Computed values

compound & space group & method & remark & formation energy [eV per atom] \\
\hline
trigonal Hf$_2$ZrC$_3$ & P$\bar{3}$m1, #164 & LAK & doubtful: it includes the strain energy of another functional's geometry & -1.0 \\
orthorhombic Ti$_3$Mn$_3$InAs & Amm2, #38 & DFT (LDA) & doubtful: it includes the strain energy of another functional's geometry & -0.1 \\
trigonal NbSiCSn & P3m1, #156 & rVV10 & - & 0.5 \\
Cd4Zn4Te7Se & P3m1 & PET-OMat-S (machine-learned potential) & - & -0.5 \\
TaMo2ReS8 & P3m1 & PBE+D3(BJ) & - & -0.9 \\
cubic Ta$_4$GeC$_3$ & P$\bar{4}$3m, #215 & DFT-r2SCAN & - & 0.0 \\
orthorhombic AlB$_7$N$_8$ & Imm2, #44 & PET-MAD-S 1.6+D3(BJ) (machine-learned potential) & - & -1.2 \\
monoclinic ordered Ge$_{0.5}$Si$_{0.5}$O$_2$ & C2/c, #15 & DFT-PBEsol & - & -2.2 \\
trigonal Pb$_6$C$_5$Ge & P3m1, #156 & optB88-vdW & - & 1.3 \\
TaW3Te8 & Imm2 & DFT (LDA) & - & -0.1 \\
monoclinic NbV$_3$Si$_3$Ge & Pm, #6 & PET-OMat-S (machine-learned potential) & - & -0.3 \\
SrZnSi2O6 & C2/c & DFT-PBEsol & - & -2.7 \\